Computed values

Formula	Space group	Case	Functional	Cell volume per atom [Å3/atom]
ordered Ge<sub>0.5</sub>Si<sub>3.5</sub>C	R3m, #160	under 6 GPa	GFN1-xTB (tight binding)	17.0
NbV<sub>2</sub>C<sub>2</sub>	R-3m, #166	-	vdW-DF3-opt1	11.0